{"formula": "ZrVO4 (zirconium vanadium oxide)", "sg": "I4_1/a", "xc": "r2SCAN+U", "remark": "without LO-TO splitting", "highest optical phonon frequency at Γ [cm^-1]": 783}
{"formula": "Sc5As4Te", "sg": "Immm", "xc": "r²SCAN", "remark": "without LO-TO splitting", "highest optical phonon frequency at Γ [cm^-1]": 283}